First-principles data

BaH$_6$LiNaSr in #119 by DFT-PBE => NaLiBa$_2$H$_6$–NaLiSr$_2$H$_6$ mixing energy (Fm$\bar{3}$m endmembers as reference) 4.312 meV/atom